Calculated properties

According to HSE06-D3(BJ)//r2SCAN+rVV10, the etch step SOCl2(g) → Cl (on 1 Hf) + SOCl (on 1 Hf and 1 O), with the surface's O-Hf formed, and Hf-O parted (SOCl2 breaking its S-Cl bond) on adsorbate-free amorphous HfO2 (1.19 nm² slab cell) (remark: not checked against measurements; one patch of a glass that a learned potential made) has an activation barrier (from the adsorbed state) of 0.39 eV, a transition-state energy (relative to the separated reactants) of -1.08 eV and a reverse barrier of 1.96 eV.
According to HSE06-D3(BJ)//r2SCAN+rVV10, the reaction GaCH3(g) + H* → GaH(CH3)* (insertion in a surface bond) at a surface Ge atom on H-covered Ge(110) (1.36 nm² cell) (remark: not checked against measurements) has an activation barrier (from the adsorbed state) of 0.59 eV, a transition-state energy (relative to the separated reactants) of 0.07 eV, a reverse barrier of 1.64 eV and an overall barrier (largest rise from any state to a later one) of 0.59 eV.
According to HSE06-D3(BJ)//r2SCAN+rVV10, the reaction N2H4(g) + H* → N2H3* + H2(g) (exchange with a surface group; the molecule's H atom bonds to the surface group's H atom, and the rest of the molecule stays on the surface) at a surface Ga atom on otherwise clean GaN(11-20) (1.14 nm² cell) (remark: not checked against measurements) has an activation barrier (from the adsorbed state) of 1.79 eV, a transition-state energy (relative to the separated reactants) of -0.24 eV and a reverse barrier (from the adsorbed products) of 0.55 eV.
According to HSE06-D3(BJ)//r2SCAN+rVV10 with a CCSD(T) cluster correction, the reaction OH* + EtOH → OEt* + H2O (surface group's replacement) on hydroxylated α-cristobalite SiO2(101) (single silanols, 4.9 OH/nm²) (A_cell = 1.63 nm²) (remark: not checked against measurements) has an activation barrier (from the adsorbed state) of 1.61 eV, a transition-state energy (relative to the separated reactants) of 0.77 eV and a reverse barrier (from the adsorbed products) of 1.61 eV.